Computed values

crystal & symmetry & case & method & remark & result \\
\hline
α-cristobalite SiO$_{2}$ (101) with silanol number α$_{OH}$ = 4.9 nm⁻² (single silanols) & - & Si atom (in C3H7ClSi; bonded to C and Cl, and to O of the surface) of the adsorbed product of the step O-Si(nPr)Cl2* + H → O-Si(nPr)Cl* + HCl (earlier: Si(nPr)Cl3 binds at O-H and loses Cl as HCl), coverage 0.61 per nm² & r²SCAN+rVV10 & the product may have lower forms & Si-C bond distance 1.87 Å; Si-Cl bond distance 2.08 Å; Si(adsorbate)-O(surface) bond distance 1.64 Å; vertical distance above the highest heavy atom of the adsorbate-free surface 1.2 Å \\
4H-SiC & P6$_{3}$mc, No. 186 & point defect Si$_{i}$, 4H polytype, charge 0, Cs symmetry & DFT-r2SCAN & further local modes may be missing & minimum Si-C bond distance at the defect site 1.769 Å; total spin magnetic moment 0 μB \\